When a neutral Se-on-Pb antisite in La5Pb3Se (P63/mcm) (36-atom cell) is calculated with GGA-PBEsol, the density of electronic states g(E) within roughly 0.4 eV on either side of the Fermi level is 0.803 states/eV per atom.